Calculated properties

## tetragonal AuCuZr [I4mm]
r²SCAN results
principal EFG component Vzz at the Au site: -3.77 ×10²¹ V/m²
electric field gradient asymmetry η at the gold nucleus: 0.00
absolute value of eQV_zz/h at the gold nucleus: 49.9 MHz
highest Au NQR frequency: 24.9 MHz

## tetragonal Al6AuNiY2 [P4mm]
r²SCAN results
principal EFG component Vzz at the Au site: 0.86 ×10²¹ V/m²
electric field gradient asymmetry η at the gold nucleus: 0.00

## rhombohedral Au6CuBa2Si [R-3m]
r²SCAN results
principal EFG component Vzz at the Au site: -27.9 ×10²¹ V/m²
electric field gradient asymmetry η at the gold nucleus: 0.14
absolute value of eQV_zz/h at the gold nucleus: 369 MHz
highest Au NQR frequency: 185 MHz

## LaSc2Ir2 [I4/mmm]
r²SCAN results
principal EFG component Vzz at the Ir site: -26.6 ×10²¹ V/m²
electric field gradient asymmetry η at the iridium nucleus: 0.00
absolute value of eQV_zz/h at the iridium nucleus: 526 MHz
highest Ir NQR frequency: 263 MHz

## ZrRhIrIn [I-4m2]
r²SCAN results
principal EFG component Vzz at the Ir site: 4.68 ×10²¹ V/m²
electric field gradient asymmetry η at the iridium nucleus: 0.00
absolute value of eQV_zz/h at the iridium nucleus: 92.3 MHz
highest Ir NQR frequency: 46.1 MHz

## tetragonal GaIrRhNb [I-4m2]
r²SCAN results
principal EFG component Vzz at the Rh site: -1.79 ×10²¹ V/m²

## monoclinic PtNi2Sc8 [C2/m]
r²SCAN results
principal EFG component Vzz at the Pt site: 8.80 ×10²¹ V/m²
electric field gradient asymmetry η at the platinum nucleus: 0.81

## tetragonal PtNi2Cr [I-4m2]
r²SCAN results
principal EFG component Vzz at the Pt site: -0.85 ×10²¹ V/m²
electric field gradient asymmetry η at the platinum nucleus: 0.03

## SrRhPtGa2 [P4/nmm]
r²SCAN results
principal EFG component Vzz at the Pt site: -8.34 ×10²¹ V/m²
electric field gradient asymmetry η at the platinum nucleus: 0.00

## K2BiAuCl6 [P1]
r²SCAN+rVV10 results
principal EFG component Vzz at the Au site: -36.2 ×10²¹ V/m²
electric field gradient asymmetry η at the gold nucleus: 0.16

## CaFeIrC2 [Cm]
r²SCAN results
principal EFG component Vzz at the Ir site: 22.1 ×10²¹ V/m²
electric field gradient asymmetry η at the iridium nucleus: 0.46
absolute value of eQV_zz/h at the iridium nucleus: 436 MHz
highest Ir NQR frequency: 226 MHz

## monoclinic HgBiYO4 [C2/m]
r²SCAN results
principal EFG component Vzz at the Hg site: -67.1 ×10²¹ V/m²
electric field gradient asymmetry η at the mercury nucleus: 0.10
absolute value of eQV_zz/h at the mercury nucleus: 628 MHz
highest Hg NQR frequency: 314 MHz